[PBEsol] wurtzite-structure GaN containing 8.33 at.% calcium and 8.33 at.% zirconium relative to total cations, (0001) film, -2% biaxial strain, one Ga40Ca4Zr4N48 SQS (remark: not checked against measurements): static relative permittivity εr normal to c at constant strain = 10.79, εzz (static, z ∥ c) at constant strain = 12.94
[PBEsol] FeSi-type CoSi, Zn_{Co} (remark: not checked against measurements): relaxation volume = 5.4 Å³, rate of change of formation energy with (001) in-plane biaxial tensile strain = -98 meV/%, dE_f/dε (uniaxial stress ∥ [100], tensile ε > 0) = -35 meV/%
[one-shot HSE06 on r2SCAN+rVV10 orbitals and geometries] freestanding (001)-oriented ZrO2 thin film 2 cation layers thick, cut from the ferroelectric orthorhombic Pca2_1 phase, c as polar axis, F⁻ addition and O → F exchange on the (+) and (−) surfaces respectively, 1 each per 27 Å² cell, surface polarity as cut (remark: not checked against measurements; the film left that phase as it relaxed, and what it became depends on the search; the k-mesh can miss a band edge): ionization energy at the positive polar face = 9.53 eV, ionization potential of the negatively polarized surface = 8.66 eV, electron affinity χ of the positively poled surface = 4.16 eV, electron affinity (EA) on the face with negative polarisation charge = 3.29 eV, calculated energy gap (counting any surface states) = 5.4 eV
[r2SCAN+rVV10] P21/c monoclinic phase of Hf0.5Zr0.5O2 with Er dopants at 12.5% of cation sites and charge-neutralizing O vacancies at 3.12% of sites, fully relaxed Hf14Zr14Er4O62 supercell, one special quasi-random structure (remark: not checked against measurements): mean electronic dielectric constant = 4.59
[transition-state theory on optB88-vdW//r2SCAN+rVV10 (no better than guessing on published processes)] bare Mo(110) versus amorphous SiO2 with 4.1 OH per nm², initial uptake of bis(2,4-dimethylpentadienyl)ruthenium with no inhibitor, precursor at 10 Pa (remark: r2SCAN+rVV10 missed its lab check on sticking probabilities; first steps on ideal surfaces, not a film's selectivity; one patch of a glass that a learned potential made; the limits are for a further step that takes 1 s or no time; the slab has a lower form; this approach missed its lab check on selectivity; uptake on Mo(110) may be too high; uptake on SiO2 is rough): lower limit of log10 of the uptake-rate ratio Mo(110)/SiO2 at 150 °C = 0.0, upper limit of log10 of the uptake rate on Mo(110) over that on SiO2 at 150 °C = 6.0
[transition-state theory on r2SCAN+rVV10] clean TiN(100), tricarbonyl(trimethylenemethane)ruthenium adsorbed on a full inhibitor layer of benzenethiol (bound by PhSH → C6H5S* + ½ H2; 2.8 per nm²), 1.78 nm² supercell (remark: not checked against measurements; its electronic state is in doubt; with estimated vibrations): log10 of the molecular desorption rate constant in s⁻¹ at 150 °C = 12.6
[RPBE + transition-state theory with a kT/h prefactor] V_O centre in the near-interface region of Al2O3 on cation-terminated In0.5Ga0.5As(001), 0.1 Å into the In0.5Ga0.5As from interface 1, the upper cation-terminated (001) face of In0.5Ga0.5As against Al2O3, total charge 0, reaction: the O vacancy + H2 → 2 H on its cations (remark: one path at one site in one model; an end point may not be fully relaxed; not checked against measurements): log10 of the ZPE-corrected forward rate constant in s⁻¹ at 125 °C = -12.4, log10 of the ZPE-corrected forward rate constant in s⁻¹ at 400 °C = -1.8
[HSE06 on r2SCAN+rVV10 geometries] tetragonal Hf0.5Zr0.5O2:Al,Ta (P42/nmc, 6.25% Al and 6.25% Ta relative to all cations), epitaxial constraint: polar phase (001), biaxial strain +2%, orientation of lowest energy for this phase, 1 SQS, Hf14Zr14Al2Ta2O64 (remark: not checked against measurements; the tetragonal cell is distorted, and is tetragonal only on average): calculated energy gap (counting any defect levels) = 5.6 eV
[r2SCAN-D4//ωB97X-D3(BJ)] the gas-phase ligand exchange Rh(CH2CHCH2)(CO)2 + SiH3N(CH3)2 → Rh(N(CH3)2)(CO)2 + SiH3CH2CHCH2 (remark: not checked against measurements): enthalpy change of the reaction at 298 K = 127.4 kJ mol⁻¹
[PBEsol ΔSCF on r2SCAN+rVV10 geometries] gaseous aluminium triiodide (AlI3), Al atom (bonded to 3 I), isolated molecule (remark: its lab check passed, but lacked some of these elements; its calibration, in a metal, may not carry over): Al 2p3/2 core-electron binding energy (CEBE) relative to vacuum after calibration to a single measured line = 81.50 eV
[r2SCAN+rVV10] a free-standing (011) film of 8 cation layers cut from polar orthorhombic (Pca21) Hf0.5Zr0.5O2, polar axis c, Hf and Zr in alternate planes, with 3 × (O replaced by NH) on each face per 37 Å² cell (remark: not checked against measurements; it may have no barrier to the lower form; only metastable): cation Bader charge averaged over cation layer 7 (layer 1 at the positive polar face) = 2.62 e, cation Bader charge averaged over cation layer 8 (layer 1 at the positive polar face) = 2.53 e
[r2SCAN] low-density a-InGaZnO4 model with ρ = 5.24 g·cm⁻³, Zn atom (bonded to 4 O at 1.92 to 2.09 Å), quenched structure 3, no defects (remark: such values missed their lab check; a learned potential made the glass): electric quadrupole interaction constant C_Q(⁶⁷Zn) = -20.9 MHz, asymmetry ηQ of the quadrupole coupling tensor = 0.86
[r2SCAN] monoclinic Ga2O3, N_{i}, spin magnetic moments of 1 and 0 μB in charge states 0 and -1, respectively, metastable in charge state 0 (remark: such values missed their lab check): relaxation energy in charge state 0, from the equilibrium geometry of charge state -1 = 1.17 eV, mean number of phonons emitted (Huang–Rhys factor) on relaxing in charge state 0 from the charge -1 geometry = 29, effective vibrational energy ħΩ of the charge 0 state along the 0/-1 configuration coordinate = 35 meV, relaxation energy in charge state -1, from the equilibrium geometry of charge state 0 = 1.48 eV, mean number of phonons emitted (Huang–Rhys factor) on relaxing in charge state -1 from the charge 0 geometry = 31, effective vibrational energy ħΩ of the charge -1 state along the 0/-1 configuration coordinate = 43 meV
[r2SCAN+rVV10] freestanding rutile-type TiO2 (P42/mnm) nanosheet with (100) faces and a thickness of 6 cation layers, uncapped, lattice free to relax in plane, pre-relaxation areas (remark: not checked against measurements): mean d(M–O_2c) at the surface = 1.83 Å, average Bader charge of 2-fold coordinated surface O = -1.06 e, mean d(M–O_3c) at the surface = 1.98 Å, average Bader charge of 3-fold coordinated surface O = -1.20 e
[ωB97M-V//ωB97X-D3(BJ)] gaseous AlMe(vinyl), name: methyl(vinyl)aluminium: RMS radius of the orbital vacated by vertical ionization = 1.9 Å
[PW6B95-D3(BJ)//ωB97X-D3(BJ)] the gas-phase reaction HfCp2Cl2 + cyclo[NHSiH2NHSiH2] → Hf(NHSiH2NHSiH2Cl)Cp2Cl, second reactant: a molecular model of a silazane ring of two Si; surface modeled: silicon nitride (remark: not checked against measurements; a structure keeps a stray imaginary mode): enthalpy change of the reaction at 298 K = -60.7 kJ mol⁻¹
[HISS] a-Ga-Zn-O with an Ga:Zn atomic ratio of 1:1 (remark: a learned potential made the glass; larger cells give narrower gaps): calculated gap measured between the tail states = 3.86 eV
[PBEsol] w-ZnO:Mg with Mg at 50% of cation sites, fully relaxed Zn24Mg24O48 supercell, one special quasi-random structure (remark: not checked against measurements): static relative permittivity εr normal to c at constant strain = 7.29, εzz (static, z ∥ c) at constant strain = 8.43
[ωB97X-D3(BJ)] gaseous SiH(OEt)2⁺, singlet, cation of: diethoxohydridosilicon: centre-to-ligand Si–H distance = 1.457 Å, centre-to-ligand Si–O distance = 1.551 Å, H–Si–O angle = 115 degrees, O-Si-O bond angle = 130 degrees
[PBEsol] (120) twin boundary in monoclinic HfO2 (remark: from thin grains and few k-points, so it can be tenths of an eV off; a lower structure may exist): topmost occupied level with respect to the bulk VBM = -0.08 eV, lowest empty level relative to the bulk CBM = -0.01 eV
[RPBE on r2SCAN geometries] VN (P-6m2), Co on N's site, rich limits set by the pure elements or spontaneous vacancies, ignoring other compounds (remark: not checked against measurements): dissolution energy of Co from bulk Co (V-rich) = 4.71 eV, dissolution energy of Co from bulk Co (N-rich) = 6.66 eV
[PBE0-D3(BJ)/SMD//B3LYP-D4] aqueous cleavage of the Si-Si bond of Si(SiH3)(CH3)(OH)-SiH3 (a cluster model of silicon with carbon) by HF2⁻, associative attack at 1 molar etchant, with 3 more water molecules included explicitly (remark: this method missed its lab check): activation free energy at 25 °C (largest rise from the reactants or any earlier minimum) = 70.9 kJ mol⁻¹, base-10 logarithm of the per-bond Eyring rate in s⁻¹ at 25 °C and an etchant concentration of 1 mol L⁻¹ = 0.4
[r2SCAN+rVV10] Hf0.5Zr0.5O2 with niobium on 12.5% of its cation sites and charge-compensating vacancies on 3.12% of its cation sites, in the polar orthorhombic Pca2_1 phase, zero stress, single Zr14Hf13Nb4O64 SQS, single domain, axis 1 ∥ long axis, axis 3 ∥ P (fluorite reference) (remark: not checked against measurements): second-order elastic constant C44 = 80 GPa, second-order elastic constant C55 = 84 GPa, second-order elastic constant C66 = 122 GPa
[r2SCAN-D4//ωB97X-D3(BJ)] gas-phase abstraction Co(tmeda)Cl2 + H → Co(tmeda)Cl + HCl, tmeda: tetramethylethylenediamine (remark: the same calculation in ωB97M-V missed its lab check on activation energies; the saddle lies below the separated products): enthalpy barrier at 298 K with respect to the free reactants on the triplet potential energy surface = -79.7 kJ mol⁻¹